formula, space group, theory, result, experiment
I2Pt, "Pnma, #62", r2SCAN+D4, ρ_calc 6.93 g/cm3; formation energy with respect to competing phases 53 meV atom⁻¹, I2Pt (P21/c): density = 7.65 g/cm³
Al12O21Sr8Te2, "Cm, #8", r2SCAN, ρ_calc 3.37 g/cm3; formation energy with respect to competing phases 49 meV atom⁻¹; cohesive energy per atom 5.84 eV per atom, -
As2GeHf3Mo3, "P-62m, #189", PBEsol, ρ_calc 11.66 g/cm3; electronic density of states at the Fermi level N(E_F) 0.60 per eV per atom, -
AgAuCl4, "I4/mcm, #140", r2SCAN+rVV10, ρ_calc 5.37 g/cm3; formation energy with respect to competing phases 22 meV atom⁻¹; cohesive energy per atom 2.59 eV per atom, -